Simulation summary

CsCr(AsO4)2 (C2/m) by r2SCAN+U shifted to the HSE06 gap -> refractive index at 589 nm in a direction 20° from the a axis 1.52, index of refraction for b-polarized light (589 nm) 1.82, principal index of refraction at λ = 589 nm with vibration direction 14° from c 2.70
IrB2 (Pmmn) by r2SCAN meta-GGA (remark: metallic, and in good metals electrons carry most of the heat) -> bulk/shear modulus ratio 2.76, longitudinal sound velocity 5.89 km s⁻¹, speed of sound (transverse waves) 2.91 km s⁻¹, mean acoustic wave velocity 3.26 km s⁻¹, T_Debye 459 K, minimum phonon thermal conductivity 1.4 W/m·K
CaTeO₄ (P2₁/c) by r2SCAN meta-GGA -> ∂E_g/∂p 60.1 meV/GPa, calculated slope of E_g versus the natural logarithm of volume -6.11 eV, calculated logarithmic volume derivative of the minimum direct bandgap -7.87 eV, K 102 GPa
Pd2Pt3Ga (C2/m) by r2SCAN meta-GGA -> average Bader charge of Pd 0.01 e, average Bader charge of Pt -0.29 e, average Bader charge of Ga 0.87 e